ZrTi2Cr3Ge3 in Amm2, (140) facet; r2SCAN; surface energy per unit area 1.87 J/m²